First-principles data

DFT-r2SCAN gives orthorhombic Ag5In4K2 (space group Fmmm) a mean interband contribution to Im ε between 800 and 2500 nm of 30.4, a volume-normalized absorption cross-section of a small spherical particle in water, averaged over λ = 700–1350 nm of 5.0 μm² per μm³ and a volume-normalized absorption cross-section of a small spherical particle in water, averaged over λ = 400–700 nm of 20.6 μm² per μm³.
DFT-r2SCAN predicts that cubic InN4Ta3 (space group Pm-3m) has a mean interband contribution to Im ε between 800 and 2500 nm of 43.8, a volume-normalized absorption cross-section of a small spherical particle in water, averaged over λ = 700–1350 nm of 0.99 μm² per μm³ and a volume-normalized absorption cross-section of a small spherical particle in water, averaged over λ = 400–700 nm of 38.2 μm² per μm³.